Computed values

formula  space group  system  functional  density of electronic states g(E) within roughly 0.2 eV on either side of the Fermi level [states/eV per atom]
(001)-oriented MgRh4Ge6 surface  I-42m, No. 121  slab thickness = 13.6 Å  r2SCAN  0.323